crystal & space group & case & method & remark & result \\
\hline
Ge & - & vacancy–sulfur defect pair (V_Ge–S_Ge), at the measured lattice, charge 0, atom: Ge with 3 Ge at 2.49 to 2.50 Å, 2.0 Å from the defect & r²SCAN & the ground state's spin is unsure & ground-state partial charge on germanium from Bader analysis 0.03 e; defect-induced change in the Bader charge on germanium 0.03 e \\
amorphous Ga-Zn mixed oxide with a molar Ga-to-Zn ratio of 1:1 & - & O atom (bonded to 2 Ga and 1 Zn; 3.99 Å from the defect) at interstitial H (charge -1; as H on metal; nearest metals Zn at 1.6 Å, Zn at 1.6 Å, Ga at 2.7 Å, Ga at 3.0 Å and Ga at 3.4 Å) & r²SCAN & not checked against measurements; a learned potential made the glass; usually not the lowest form at this charge; includes a lasting rearrangement of the glass; without the cell's charged background, about 0.2 eV higher per unit of positive charge; with the core hole its sign may differ & initial-state O 1s core-level shift (CLS) from the mean O binding energy in the defect-free film 0.20 eV; O 1s binding energy shift without final-state effects, relative to the same atom in the absence of the defect 0.10 eV \\
interstitial H near the interface of Al2O3 on In0.5Ga0.5As(110) & - & 0.3 Å into the amorphous Al2O3 from interface 2, the lower (110) face of In0.5Ga0.5As against Al2O3, bonded to 1 As at charge +1, bonded to 1 As at charge -1, Fermi level at the VBM of In0.5Ga0.5As, against H2 molecules & HISS & one site in one model; includes a wider rearrangement of the stack; not checked against measurements & defect formation energy in charge state -1 1.39 eV \\
Ru on the Mo site at the tetragonal MoSi2(110)‖β-Si3N4(0001) coincidence interface & - & solute coverage 1 atom per 0.53 nm², 3:1 coincidence cell, 29.9° rotation, Si3N4 strained 3.1% and 2.8% & RPBE & not checked against measurements; an idealized interface, with no sites tried inside the Si3N4 & min E_seg vs. substitutional solute in bulk MoSi2 (E_seg < 0: segregation favored) -2.18 eV \\
MoCl5* + Si* → MoCl4* + SiCl* on Mo3Si(110) (Si termination, precovered with 8.9 Si per nm²) & - & A = 1.35 nm² & RPBE//rev-vdW-DF2 & it may split as it lands & Ea relative to separately adsorbed reactants 0.76 eV \\
cubic TaN & Fm-3m & substrate-free layer, 1.1 nm thick, parallel to the (100) plane, thickness of 5 atomic planes & RPBE on rescaled r2SCAN geometries & - & density of states at the Fermi level 0.538 states/(eV atom) \\
SnO2(110) (rutile), hydroxylated, with 4.7 terminal OH/nm² and 4.7 bridging OH/nm² & - & O atom (in C2F3O2; bonded to C; accepting an H bond from O) of the adsorbed product of the step OH* + CF3COOH → O2CCF3* + H2O, at a coverage of 0.78/nm² & PBEsol ΔSCF on r2SCAN+rVV10 geometries & not checked against measurements; the product may have lower forms & O 1s binding energy shift relative to O bonded to C in gas-phase CF3COOH -2.17 eV \\
4H-SiC & - & scandium on the silicon site, 4H polytype, charge 0, spin 1/2, on the quasi-cubic site of Si, about Cs symmetry, nucleus: C with 4 Si at 1.90 to 1.93 Å, 3.18 Å from the atom with the most spin & r2SCAN on HSE06 geometries & in a test radical the isotropic part was over 25% off the all-electron value & isotropic HFCC for ¹³C 4.39 MHz; axial component b of the carbon-13 hyperfine tensor (A∥ = a + 2b) 3.68 MHz \\
pristine iridium (111) substrate & - & Cl atom (bonded to 3 Ir of the surface) of the adsorbed product of the step WCl5 → WCl4* + Cl*, at a coverage of 0.98/nm² & r2SCAN on r2SCAN+rVV10 geometries & the product may have lower forms & Bader effective charge of chlorine in the ground state -0.35 e; Q_Bader of Cl (final state, incl. core-hole charge) 0.02 e; Bader electron gain ΔN of the adsorbate in response to core ionization (overestimates the transferred charge) 0.70 \\
hexagonal ZrB2 & P6/mmm & fluorine interstitial, P_F2 = 1 bar, solid solution only, compounds not considered & PBEsol on rescaled r2SCAN geometries & not checked against measurements & log₁₀ solubility of F (F/host atomic ratio) at 100 °C -44.6; log₁₀ solubility of F (F/host atomic ratio) at 400 °C -26.9; log₁₀ solubility of F (F/host atomic ratio) at 800 °C -18.6 \\
loss of one H atom from adsorbed HCHO to the Mo(110) surface, leaving HCO* and H*, at a C6H6 precoverage of 1.7 per nm² & - & A = 1.75 nm² & rev-vdW-DF2 & - & dTS(C-H), breaking bond 1.59 Å; rigid-slab imaginary frequency at the first-order saddle point, given as a positive number 964 1/cm; transition-state net Bader charge of the adsorbate -1.18 e; ZPE difference between transition state and initial state -0.12 eV \\
tetragonal SnO & - & yttrium–indium defect pair (Y_Sn–In_Sn), charge 0, atom: O with 3 Sn at 2.20 to 2.21 Å and 1 In at 2.34 Å, 2.3 Å from the defect & r2SCAN ΔSCF & such values missed their lab check & ΔEB(O 1s) relative to the perfect crystal -0.15 eV; initial-state contribution to the O 1s core-level shift relative to the perfect crystal -0.13 eV; screening contribution to the O 1s binding-energy shift with respect to the pristine crystal -0.02 eV \\
the reaction CH3CHCH2* → CH2CHCH2* + H* on Rh(100) & - & - & RPBE//rev-vdW-DF2 & not checked against measurements & energy of reaction with all species adsorbed separately -0.22 eV \\
monoclinic HfO2(001) surface after amination, with 3.8 bridging NH2 per nm² and 3.8 bridging OH per nm² & - & band of the wag of NH2 bonded to two Hf (mixed with the twist of NH2 bonded to two Hf; 3 modes per cell) at the reacting site before the step N-H* + HfCl4 → N-HfCl3* + HCl, simulation cell of 1.1 nm² & GGA-PBEsol & not checked against measurements; rough, from few k-points & sum of the two in-plane components of the infrared intensity per cell 780 km/mol \\
GaP & - & silver interstitial, in the most stable geometry along its diffusion pathway & HSE & a rival form or path lies close; not checked against measurements & isotropic elastic dipole in charge state +1 with the Fermi level at the VBM (positive for lattice expansion) 9.8 eV \\
β-Si3N4 & P63/m & titanium–aluminum defect pair (Ti_Si–Al_Si), charge 0, spin 1/2, about C1 symmetry, nucleus: Si with 4 N at 1.72 to 1.77 Å, 1.77 Å from the atom with the most spin, the higher in isotropic coupling's size of 2 such & HSE & - & net spin within the atom's Voronoi cell 0.000 electrons; l = 0 projected spin population in the atom's PAW sphere -0.003 electrons; p contribution to the site's PAW-sphere spin magnetisation -0.007 electrons; d-projected spin magnetization within the atom's PAW sphere 0.005 electrons \\